Formula, System, Method, ⟨dNN⟩ [angstrom], Thickness between the outermost atoms [angstrom], Cell parameter a [angstrom], "⟨dNN⟩ (Te site, 3-fold coordination) [angstrom]"
VTe₂ (vanadium(IV) telluride), nanosheet, PBEsol, 2.666, 3.485, 3.495, 2.666